DFT results

Crystal	Space group	Case	Functional	Theoretical bandgap [eV]
In3GaSe3S	P3m1	+6.75% shear strain between [1-100] and [0001]	HSE06 hybrid DFT	1.3